crystal & space group & functional & result \\
\hline
Sr2IrIn2 & C2/m & r2SCAN & mean Bader basin volume (Sr) 21.5 Å³; mean Bader basin volume (Ir) 32.9 Å³; mean Bader basin volume (In) 34.4 Å³ \\
ScTiRu2 & Fm-3m & r2SCAN & mean Bader basin volume (Sc) 9.4 Å³; mean Bader basin volume (Ti) 9.8 Å³; mean Bader basin volume (Ru) 20.9 Å³ \\
C6H14N4O6 & P21/c & r2SCAN+rVV10 & mean Bader basin volume (C) 5.6 Å³; mean Bader basin volume (H) 4.0 Å³; mean Bader basin volume (O) 15.5 Å³; mean Bader basin volume (N) 15.4 Å³ \\
Rh5GaAl4 & P4/mmm & r2SCAN & mean Bader basin volume (Rh) 20.4 Å³; mean Bader basin volume (Ga) 10.7 Å³; mean Bader basin volume (Al) 5.0 Å³ \\
FeCu2Al3 & P4/mmm & r2SCAN & mean Bader basin volume (Fe) 19.3 Å³; mean Bader basin volume (Cu) 17.4 Å³; mean Bader basin volume (Al) 6.9 Å³ \\
Na2Sr(CO3)2 & R-3 & r2SCAN & mean Bader basin volume (Na) 8.5 Å³; mean Bader basin volume (Sr) 17.7 Å³; mean Bader basin volume (C) 3.3 Å³; mean Bader basin volume (O) 16.7 Å³ \\
Cu2Au7Al2 & Immm & r2SCAN & mean Bader basin volume (Cu) 12.1 Å³; mean Bader basin volume (Au) 20.2 Å³; mean Bader basin volume (Al) 7.0 Å³ \\
CsAs2Se4 & P-1 & r2SCAN+rVV10 & mean Bader basin volume (Cs) 35.0 Å³; mean Bader basin volume (As) 21.8 Å³; mean Bader basin volume (Se) 30.8 Å³ \\
C14H19NO3 & Cc & r2SCAN+rVV10 & mean Bader basin volume (C) 8.8 Å³; mean Bader basin volume (H) 6.2 Å³; mean Bader basin volume (O) 15.1 Å³; mean Bader basin volume (N) 13.2 Å³ \\
La2MgTiO6 & R-3 & r2SCAN & mean Bader basin volume (La) 17.6 Å³; mean Bader basin volume (Mg) 4.3 Å³; mean Bader basin volume (Ti) 6.6 Å³; mean Bader basin volume (O) 12.5 Å³ \\
Ta5Mo3 & P2/m & r2SCAN & mean Bader basin volume (Ta) 16.5 Å³; mean Bader basin volume (Mo) 17.9 Å³ \\
Sc2W3Si4 & Pnma & r2SCAN & mean Bader basin volume (Sc) 10.5 Å³; mean Bader basin volume (W) 17.2 Å³; mean Bader basin volume (Si) 16.7 Å³ \\